PrGdCu₂O₂Se₂ in P4mm, no. 99 by r2SCAN -> net magnetisation (Pr-4f moments not included) 0.00 μB per formula unit